Simulation summary

formula & symmetry & system & functional & result \\
\hline
vanadium monosulfide (VS) & P$\bar{6}$m2 & - & MS2 & density of electronic states g(E) within roughly 0.2 eV on either side of the Fermi level 0.760 states/eV per atom; average electron speed at the Fermi level 3.499 10⁵ m/s \\
Re$_{3}$Ir & I4/mmm & +2% biaxial strain parallel to (001) & GGA-PBEsol & density of electronic states g(E) within roughly 0.2 eV on either side of the Fermi level 0.807 states/eV per atom; average electron speed at the Fermi level 5.387 10⁵ m/s; strain energy 23.10 meV atom⁻¹; average in-plane stress (σ$_{xx}$ + σ$_{yy}$)/2 (tensile > 0) 12.04 GPa \\
Pt2NiCuAl4 & Amm2 & +4.5% shear strain between [001] and [010] & r²SCAN & density of electronic states g(E) within roughly 0.2 eV on either side of the Fermi level 0.270 states/eV per atom \\
MnFe$_{2}$Pd$_{3}$ & P2/m & - & GGA-PBEsol & density of electronic states g(E) within roughly 0.2 eV on either side of the Fermi level 0.641 states/eV per atom; spin polarization ratio near the Fermi energy -53.05 %; highest spin magnetic moment among all atomic sites 3.744 μB \\
YAu2 & I4/mmm & - & GGA-PBE & density of electronic states g(E) within roughly 0.2 eV on either side of the Fermi level 0.375 states/eV per atom; average electron speed at the Fermi level 6.321 10⁵ m/s \\
WMoMnB$_{2}$ & Cmmm & - & GGA-PBEsol & density of electronic states g(E) within roughly 0.2 eV on either side of the Fermi level 0.499 states/eV per atom; spin polarization ratio near the Fermi energy 9.66 %; highest spin magnetic moment among all atomic sites 1.836 μB \\
CoPtGeSi & P2$_{1}$ & - & AM05 & density of electronic states g(E) within roughly 0.2 eV on either side of the Fermi level 0.529 states/eV per atom \\
TaMoRhCo & Pmmm & at 7.5 GPa & WC & density of electronic states g(E) within roughly 0.2 eV on either side of the Fermi level 0.860 states/eV per atom; average electron speed at the Fermi level 4.831 10⁵ m/s \\
Ti$_{3}$Nb$_{2}$N$_{5}$ & Immm & +2% biaxial strain parallel to (001) & GGA-PBEsol & density of electronic states g(E) within roughly 0.2 eV on either side of the Fermi level 0.462 states/eV per atom; average in-plane stress (σ$_{xx}$ + σ$_{yy}$)/2 (tensile > 0) 10.52 GPa \\
NiZr & Pm-3m & - & GGA-PBEsol & density of electronic states g(E) within roughly 0.2 eV on either side of the Fermi level 1.122 states/eV per atom; average electron speed at the Fermi level 4.443 10⁵ m/s \\
ordered Zr$_{0.4}$Ti$_{0.6}$N & R$\bar{3}$m & - & LDA & density of electronic states g(E) within roughly 0.2 eV on either side of the Fermi level 0.380 states/eV per atom \\
hcp lanthanum & - & +0.8% biaxial strain parallel to (0001) & GGA-PBEsol & density of electronic states g(E) within roughly 0.2 eV on either side of the Fermi level 1.830 states/eV per atom; strain energy 0.630 meV atom⁻¹; average in-plane stress (σ$_{xx}$ + σ$_{yy}$)/2 (tensile > 0) 0.344 GPa \\